DFT results

| Crystal | Space group | Case | Theory | Result |
|---|---|---|---|---|
| AlAs₂Ga₂Sb | I-4m2 | (001) biaxial strain, ε_∥ = +1%, ε_⊥ = 0 | PET-MAD-S 1.6 (machine-learned potential) | lowest optical phonon at the zone centre (negative if imaginary) 70.76 cm⁻¹ |
| Al₃AsNP | P3m1 | - | PET-OMAD-S (machine-learned potential) | lowest optical phonon at the zone centre (negative if imaginary) 68.01 cm⁻¹ |
| lanthanum hexaboride | Pm-3m | lattice parameters set to EuB₆ values | PBEsol | lowest optical phonon at the zone centre (negative if imaginary) 187.4 cm⁻¹ |
| AlInN₂ | P3m1 | (0001)-plane biaxial strain: +1.5% | r²SCAN+D3(BJ) | lowest optical phonon at the zone centre (negative if imaginary) 154.6 cm⁻¹; mean electronic relative permittivity 5.604; long-wavelength refractive index (mean over directions) 2.367 |
| AlCu | P-6m2 | (0001)-plane biaxial strain: +1.6% | vdW-DF2 | lowest optical phonon at the zone centre (negative if imaginary) 156.9 cm⁻¹ |
| Co4GeBi | P-6m2 | - | SevenNet-0 (machine-learned potential) | lowest optical phonon at the zone centre (negative if imaginary) -96.42 cm⁻¹ |
| CHfMoN | R3m | - | MACE-MPA-0 (machine-learned potential) | lowest optical phonon at the zone centre (negative if imaginary) 72.36 cm⁻¹ |
| actinium nitride | P6₃mc | (0001)-plane biaxial strain: +0.75% | PET-OMat-S (machine-learned potential) | lowest optical phonon at the zone centre (negative if imaginary) 62.36 cm⁻¹ |
| HfPtS₄ | P2/m | (100)-plane biaxial strain: +2% | PET-OMAD-S+D3(BJ) (machine-learned potential) | lowest optical phonon at the zone centre (negative if imaginary) -69.17 cm⁻¹ |
| Cu₂GaInO₄ | P-3m1 | +1.12% shear, axes [1-100] and [0001] | SevenNet-l3i5 (machine-learned potential) | lowest optical phonon at the zone centre (negative if imaginary) 46.67 cm⁻¹ |
| Cu₂Ni | I4/mmm | (001) biaxial strain, ε_∥ = +1.6%, ε_⊥ = 0 | MEAM (force field) | lowest optical phonon at the zone centre (negative if imaginary) 134.7 cm⁻¹ |
| Eu3La3Ga2O10 | Fmm2 | - | MACE-MPA-0 (machine-learned potential) | lowest optical phonon at the zone centre (negative if imaginary) -132.8 cm⁻¹ |